Computed values

Calculations on Sn3ZrTe8 in R-3m with PET-OMAD-S (machine-learned potential) yield a G_H of 11.34 GPa, an E_Hill of 30.03 GPa, a c11 of 47.51 GPa, a c12 of 22.12 GPa, a c13 of 20.43 GPa and a c33 of 36.62 GPa.